First-principles data

compound; system; theory; remark; result
oxygen vacancy in low-density amorphous InGaZnO4 (5.24 g/cm³); mean over samples; DD-PBE0 + transition-state theory with r2SCAN prefactors; "a learned potential made the glass; not checked against measurements"; "log10 of the defect diffusivity in cm²/s, charge +2, 100 °C -24.2; log10 of the defect diffusivity in cm²/s, charge +2, 200 °C -19.2; log10 of the defect diffusivity in cm²/s, charge +2, 300 °C -16.0; log10 of the defect diffusivity in cm²/s, charge +2, 400 °C -13.8"
interstitial H in amorphous In-Ga-Zn oxide (In:Ga:Zn = 1:3:6); mean over samples; HSE06 (relaxed in HSE06) + transition-state theory with r2SCAN prefactors; "a learned potential made the glass; the activation energy is too high, to judge by measurements"; "lg(D / cm² s⁻¹) at 100 °C, Fermi level at EC, with trapping at charge -1 -17.2; lg(D / cm² s⁻¹) at 200 °C, Fermi level at EC, with trapping at charge -1 -13.9; lg(D / cm² s⁻¹) at 300 °C, Fermi level at EC, with trapping at charge -1 -11.7; lg(D / cm² s⁻¹) at 400 °C, Fermi level at EC, with trapping at charge -1 -10.1"
an O vacancy in amorphous In-Ga oxide (In:Ga = 1:1); 180-atom sample no. 5; DD-PBE0 + transition-state theory with r2SCAN prefactors; "a learned potential made the glass; not checked against measurements"; "lg(D / cm² s⁻¹) at 100 °C, Fermi level at EC, with trapping at charge 0 -19.4; lg(D / cm² s⁻¹) at 200 °C, Fermi level at EC, with trapping at charge 0 -15.7; lg(D / cm² s⁻¹) at 300 °C, Fermi level at EC, with trapping at charge 0 -13.3; lg(D / cm² s⁻¹) at 400 °C, Fermi level at EC, with trapping at charge 0 -11.6"
O-vacancy defect in an a-Ga-Zn-O film composition of Ga:Zn = 2:1 (atomic); 168-atom sample no. 4; HISS + transition-state theory with r2SCAN prefactors; "a learned potential made the glass; not checked against measurements"; "lg(D / cm² s⁻¹) at 100 °C, Fermi level at EC, with trapping at charge 0 -42.2; lg(D / cm² s⁻¹) at 200 °C, Fermi level at EC, with trapping at charge 0 -33.5; lg(D / cm² s⁻¹) at 300 °C, Fermi level at EC, with trapping at charge 0 -27.8; lg(D / cm² s⁻¹) at 400 °C, Fermi level at EC, with trapping at charge 0 -23.7"
an O vacancy in amorphous In-Ga-Zn oxide (In:Ga:Zn = 3:1:1); mean over samples; HSE06 + transition-state theory with r2SCAN prefactors; "a learned potential made the glass; not checked against measurements"; "lg(D / cm² s⁻¹) at 100 °C, Fermi level at EC, with trapping at charge 0 -19.3; lg(D / cm² s⁻¹) at 200 °C, Fermi level at EC, with trapping at charge 0 -15.5; lg(D / cm² s⁻¹) at 300 °C, Fermi level at EC, with trapping at charge 0 -13.0; lg(D / cm² s⁻¹) at 400 °C, Fermi level at EC, with trapping at charge 0 -11.3"
H_i defect in amorphous In-Ga oxide, cation ratio In:Ga = 1:5; 180-atom sample no. 8; HISS + transition-state theory with r2SCAN prefactors; "a learned potential made the glass; the activation energy is too high, to judge by measurements"; "lg(D / cm² s⁻¹) at 100 °C, Fermi level at EC, with trapping at charge -1 -23.1; lg(D / cm² s⁻¹) at 200 °C, Fermi level at EC, with trapping at charge -1 -18.2; lg(D / cm² s⁻¹) at 300 °C, Fermi level at EC, with trapping at charge -1 -15.1; lg(D / cm² s⁻¹) at 400 °C, Fermi level at EC, with trapping at charge -1 -12.8"
O-vacancy defect in an a-In-Zn-O film composition of In:Zn = 1:2 (atomic); 156-atom sample no. 3; HSE06 (relaxed in HSE06) + transition-state theory with r2SCAN prefactors; "a learned potential made the glass; not checked against measurements"; "log10 of the defect diffusivity in cm²/s, charge +2, 100 °C -19.2; log10 of the defect diffusivity in cm²/s, charge +2, 200 °C -15.6; log10 of the defect diffusivity in cm²/s, charge +2, 300 °C -13.2; log10 of the defect diffusivity in cm²/s, charge +2, 400 °C -11.5"
an O vacancy in amorphous In-Ga-Zn oxide (In:Ga:Zn = 2:1:1); 171-atom sample no. 2; HSE06 (relaxed in HSE06) + transition-state theory with r2SCAN prefactors; "a learned potential made the glass; not checked against measurements; corrected for the glass's own relaxation"; "log10 of the defect diffusivity in cm²/s, charge +2, 100 °C -16.0; log10 of the defect diffusivity in cm²/s, charge +2, 200 °C -13.1; log10 of the defect diffusivity in cm²/s, charge +2, 300 °C -11.2; log10 of the defect diffusivity in cm²/s, charge +2, 400 °C -9.9"